S3 Se1 Zn4 (#215), Au interstitial, alloy with an ordered atomic arrangement / DD-RSH-CAM / distance from the Au atom to its nearest neighbour, S (charge +1): 2.27 Å / distance from the Au atom to its nearest neighbour, Zn (charge -1): 2.42 Å
galena (PbS) (#225), Au replacing Pb / HSE06 hybrid DFT / distance from the Au atom to its nearest neighbour, S (charge -1): 2.32 Å / displacement of the Au atom from the lattice site (charge -1): 1.41 Å